Compound; Space group; Method; Result
SrLa2ZrO6; R3, No. 146; GGA-PBEsol; "elastic constant C13 66.77 GPa; elastic constant C33 116.8 GPa; elastic constant C44 45.53 GPa; Poisson's ratio (Hill average) 0.312; longitudinal speed of sound in a polycrystal 5.439 km/s; transverse speed of sound in a polycrystal 2.845 km/s"
ZnSiN2; R3m, No. 160; GGA-PBEsol; "elastic constant C13 95.64 GPa; elastic constant C33 369.6 GPa; elastic constant C44 77.25 GPa; Poisson's ratio (Hill average) 0.285; longitudinal speed of sound in a polycrystal 8.015 km/s; transverse speed of sound in a polycrystal 4.398 km/s"
TiSi2C3; P63mc; GGA-PBEsol; "elastic constant C13 90.83 GPa; elastic constant C33 419.3 GPa; elastic constant C44 33.35 GPa; Poisson's ratio (Hill average) 0.319; longitudinal speed of sound in a polycrystal 9.437 km/s; transverse speed of sound in a polycrystal 4.868 km/s"
CsIBr2; R-3m, No. 166; GGA-PBEsol; "elastic constant C13 3.95 GPa; elastic constant C33 23.50 GPa; elastic constant C44 4.77 GPa; Poisson's ratio (Hill average) 0.284; longitudinal speed of sound in a polycrystal 1.964 km/s; transverse speed of sound in a polycrystal 1.079 km/s"
HfTiMnRh; P4mm, No. 99; GGA-PBEsol; "elastic constant C13 131.2 GPa; elastic constant C33 348.6 GPa; elastic constant C44 63.23 GPa; Poisson's ratio (Hill average) 0.322; longitudinal speed of sound in a polycrystal 5.305 km/s; transverse speed of sound in a polycrystal 2.716 km/s"
LiAuH2; R-3m; optB88-vdW; "elastic constant C13 20.48 GPa; elastic constant C33 100.4 GPa; elastic constant C44 20.33 GPa; Poisson's ratio (Hill average) 0.261; longitudinal speed of sound in a polycrystal 2.987 km/s; transverse speed of sound in a polycrystal 1.699 km/s"
Li2BaHfO4; I-42m; PBEsol+U; "elastic constant C13 41.78 GPa; elastic constant C33 110.1 GPa; elastic constant C44 18.78 GPa; Poisson's ratio (Hill average) 0.328; longitudinal speed of sound in a polycrystal 4.384 km/s; transverse speed of sound in a polycrystal 2.218 km/s"
Be3Hg2ZnS6; P3m1, No. 156; GGA-PBEsol; "elastic constant C13 48.97 GPa; elastic constant C33 188.8 GPa; elastic constant C44 21.86 GPa; Poisson's ratio (Hill average) 0.324; longitudinal speed of sound in a polycrystal 4.702 km/s; transverse speed of sound in a polycrystal 2.399 km/s"
Ga3BP4; P-4m2, No. 115; r²SCAN; "elastic constant C13 66.55 GPa; elastic constant C33 185.3 GPa; elastic constant C44 83.85 GPa; Poisson's ratio (Hill average) 0.222; Vickers hardness (empirical estimate) 10.49 GPa; longitudinal speed of sound in a polycrystal 6.981 km/s"
Ba4Cl3FAt4; I-42m; rVV10; "elastic constant C13 23.68 GPa; elastic constant C33 41.93 GPa; elastic constant C44 12.54 GPa; Poisson's ratio (Hill average) 0.326"
LiZn2GaS4; I-42m, No. 121; HSE; "elastic constant C13 50.62 GPa; elastic constant C33 86.82 GPa; elastic constant C44 42.40 GPa; Poisson's ratio (Hill average) 0.291; longitudinal speed of sound in a polycrystal 5.370 km/s; transverse speed of sound in a polycrystal 2.915 km/s"
Ba4SbTe2Cl; I4/mmm, No. 139; GGA-PBEsol; "elastic constant C13 8.15 GPa; elastic constant C33 60.63 GPa; elastic constant C44 10.32 GPa; Poisson's ratio (Hill average) 0.259; longitudinal speed of sound in a polycrystal 3.213 km/s; transverse speed of sound in a polycrystal 1.833 km/s"
LaWN2; P4/mmm, No. 123; GGA-PBEsol; "elastic constant C13 100.9 GPa; elastic constant C33 199.2 GPa; elastic constant C44 94.38 GPa; Drude plasma energy (mean over directions) 5.595 eV; Drude plasma energy (in the basal plane) 6.183 eV; Drude plasma energy (along c) 4.175 eV"
ScInAl2O6; P-3m1; GGA-PBEsol; "elastic constant C13 143.0 GPa; elastic constant C33 312.5 GPa; elastic constant C44 124.3 GPa; Poisson's ratio (Hill average) 0.292; longitudinal speed of sound in a polycrystal 8.251 km/s; transverse speed of sound in a polycrystal 4.472 km/s"
Nb2CoIr3; R-3m, No. 166; GGA-PBEsol; "elastic constant C13 180.0 GPa; elastic constant C33 511.1 GPa; elastic constant C44 109.2 GPa; largest spin moment on one atom 0.468 μB; Poisson's ratio (Hill average) 0.305; longitudinal speed of sound in a polycrystal 5.532 km/s"
TiTaWPt; P4mm, No. 99; GGA-PBEsol; "elastic constant C13 169.9 GPa; elastic constant C33 354.4 GPa; elastic constant C44 68.86 GPa; Drude plasma energy (mean over directions) 4.536 eV; Drude plasma energy (in the basal plane) 4.681 eV; Drude plasma energy (along c) 4.230 eV"